Simulation summary

Compound  Space group  Case  Functional  Remark  Result
atomic hydrogen adsorbed as a layer on Si-terminated CoSi2(111)  -  surface cell area 1.12 nm²  rev-vdW-DF2  -  work function (21.5 per nm²) 4.72 eV; mean Bader charge per adsorbate (21.5 per nm²) -0.42 e; work function (23.3 per nm²) 4.58 eV; mean Bader charge per adsorbate (23.3 per nm²) -0.42 e
CO overlayer on IrAl(110) with both Al and Ir exposed  -  surface cell area 1.02 nm²  rev-vdW-DF2  -  work function (7.8 per nm²) 5.22 eV; mean Bader charge per adsorbate (7.8 per nm²) -0.19 e; work function (9.8 per nm²) 5.22 eV; mean Bader charge per adsorbate (9.8 per nm²) -0.22 e; work function (11.7 per nm²) 5.28 eV; mean Bader charge per adsorbate (11.7 per nm²) -0.25 e
CH3O-covered Mo/N-terminated β-Mo2N(001) surface  -  surface cell area 1.08 nm²  rev-vdW-DF2  -  work function (5.6 per nm²) 3.27 eV; mean Bader charge per adsorbate (5.6 per nm²) -0.62 e; work function (7.4 per nm²) 3.36 eV; mean Bader charge per adsorbate (7.4 per nm²) -0.57 e; work function (8.3 per nm²) 3.31 eV; mean Bader charge per adsorbate (8.3 per nm²) -0.56 e
fully strained (unrelaxed in-plane) epitaxial Co layer on Os(0001)  -  2 ML thick  r2SCAN+rVV10  -  work function 4.36 eV; shortest distance from the first layer to substrate Os 2.58 Å; Bader charge per atom of the first layer 0.13 e; magnitude of the top layer's Hirshfeld spin moment per atom 1.99 μB; top layer's d-band centre relative to the Fermi level -1.76 eV
H-covered Cu(110) at a coverage of 16.7 H atoms/nm², starting from the clean surface  -  0.72 nm² surface cell  rev-vdW-DF2//r2SCAN+rVV10  a rebuilt layer, which a real surface needn't reach; r2SCAN+rVV10 missed its lab check on level shifts  work function 4.75 eV; change in work function from the unmodified surface 0.02 eV
layer of Cl adatoms on the (111) surface of Ni  -  surface cell area 0.85 nm²  rev-vdW-DF2  -  work function (1.2 per nm²) 5.28 eV; mean Bader charge per adsorbate (1.2 per nm²) -0.45 e; work function (3.5 per nm²) 5.20 eV; mean Bader charge per adsorbate (3.5 per nm²) -0.45 e; work function (4.7 per nm²) 5.18 eV; mean Bader charge per adsorbate (4.7 per nm²) -0.45 e
WC  No. 187  substrate-free layer, 0.73 nm thick, parallel to the (11-20) plane, 5 monolayers  RPBE on rescaled r2SCAN geometries  this method missed its lab check on elements' work functions  work function 4.52 eV
NiSi  Pnma  free-standing 1.65 nm diameter [010] nanowire, 60 atoms per repeat, as Ni30Si30  PBEsol on rescaled r2SCAN geometries  this method missed its lab check on elements' work functions; partly reconstructed from the ideal cut  work function 4.63 eV
Co  No. 225  substrate-free layer, 0.2 nm thick, parallel to the (111) plane, thickness of 1 atomic plane  r2SCAN on rescaled PBEsol geometries  this method missed its lab check on elements' work functions  work function 4.38 eV
fully strained (unrelaxed in-plane) epitaxial Os layer on Pt(110)  -  1 monolayer  r2SCAN+rVV10  the slab's magnetism may be an artefact  work function 4.75 eV; shortest distance from the first layer to substrate Pt 2.57 Å; Bader charge per atom of the first layer 0.29 e; magnitude of the top layer's Hirshfeld spin moment per atom 0.92 μB; top layer's d-band centre relative to the Fermi level -1.76 eV
PF3 adsorbed on Ir(111)  -  surface cell area 1.03 nm²  rev-vdW-DF2  -  work function (1.0 per nm²) 5.66 eV; mean Bader charge per adsorbate (1.0 per nm²) 0.16 e; work function (1.9 per nm²) 5.60 eV; mean Bader charge per adsorbate (1.9 per nm²) 0.15 e; work function (2.9 per nm²) 5.55 eV; mean Bader charge per adsorbate (2.9 per nm²) 0.15 e
individual Ni atom on a free-standing 1H-TaS2 monolayer in which O occupies one S site of the upper S plane  -  at its adsorption site for approach from above, sheet supercell of 48 atoms  rev-vdW-DF2  -  work function (on the atom's side) 5.88 eV